{"compound": "rock-salt RbF", "space_group": "Fm-3m", "experiment": "bulk modulus 26.2 GPa", "method": "DFT-r2SCAN", "bulk modulus [GPa]": 30}